First-principles data

r2SCAN meta-GGA predicts that Au_Si in wurtzite silicon carbide (4.17% Au) has a total spin moment ms of the cell of 3 Bohr magnetons and a largest atomic spin magnetic moment of 0.426 Bohr magnetons.